Calculated properties

We ran r²SCAN on Nb3Mn2Pd intermetallic (I41/amd) and found that its maximum atomic magnetic moment μ_max is 3.38 μ_B, its μ0M is 0.00 T, its absolute value of the spin polarization at EF is 0.00 % and its min(E_non-FM) − EFM is -126 meV per magnetic atom.
We ran r²SCAN on RhTi4N3 (R-3m) and found that its volume is 10.9 Å³ per atom.
We ran r2SCAN+rVV10 on ordered MgSe0.6S0.4 (R-3m) and found that its density is 3.67 g cm⁻³, its energy relative to competing phases is 12 meV/atom and its E_coh per atom is 3.89 eV per atom.
We ran r2SCAN+rVV10 on Ti2SnO5 (Pbca) and found that its magnetic moment is 0.00 μB/atom.
We ran r²SCAN on the (0 0 1) face of strontium oxide SrO2 (P1) and found that its surface energy γ is 0.39 J m⁻².
We ran r2SCAN+U on the copper titanium oxide Cu2TiO4 (Imma) and found that its volume is 10.5 Å³ per atom.
We ran r²SCAN on the gallium zirconium oxide Ga2ZrO3 (P4/nmm) and found that its magnetic moment is 0.00 μB/atom.
We ran r²SCAN on HoTi3Sn intermetallic (I4/mmm) and found that its enthalpy of formation is -0.18 eV per atom.
We ran r2SCAN+U on the nickel iridium oxide NiIr2O5 (Cmc21) and found that its volume is 10.4 Å³ per atom.
We ran r2SCAN+rVV10 on the barium zinc oxide Ba3Zn2O5 (P21/m) and found that its magnetic moment is 0.00 μB/atom.
When AlSiP (P3m1) is calculated with r²SCAN, the elastic shear modulus is 56 GPa and the Young's modulus E is 139 GPa.
When the molybdenum silicide Mo5Si2 (Pmmm) is calculated with r²SCAN, the volume is 14.5 Å³ per atom.
We ran r2SCAN+rVV10 on Al2SeS3 (P-1) (no spin) and found that its volume is 21.8 Å³ per atom.
When MgPdV2O6 (C2/m) is calculated with the learned potential PET-OMATPES, at its own relaxed structure and not DFT's, the mean atomic volume of the MLFF-optimized structure is 12.55 Å³ per atom, the MLIP formation energy (MLIP-relaxed structures) is -2.298 eV per atom and the ΔE_MLIP vs. competing phases (all phases MLIP-relaxed) is 48 meV/atom.
When rhombohedral Cr2S3 is calculated with r²SCAN (remark: the magnetic order is undecided), the maximum atomic magnetic moment μ_max is 2.65 μ_B, the μ0M is 0.00 T and the min(E_non-FM) − EFM is -21 meV per magnetic atom. Experimentally, it has an ordered moment of 1.36 μB (β, for Cr, 4.2 K, Cr II site).
When the aluminum molybdenum oxide Al2MoO6 (P42/mnm) is calculated with r2SCAN+rVV10, the enthalpy of formation is -2.77 eV per atom.